HfNiGe in Pnma, temperature: 300 / scattering in proportion to the density of states in r2SCAN with spin-orbit coupling / Seebeck coefficient α (no doping, 300 K, 1/τ ∝ DOS) 15 μV K⁻¹
ThOs4B4 in P42/n, temperature: 300 / scattering in proportion to the density of states in r2SCAN with spin-orbit coupling / Seebeck coefficient α (no doping, 300 K, 1/τ ∝ DOS) 50 μV K⁻¹
HfGeTe3 in Pnma, temperature: 300 / scattering in proportion to the density of states in r2SCAN with spin-orbit coupling / Seebeck coefficient α (no doping, 300 K, 1/τ ∝ DOS) 24 μV K⁻¹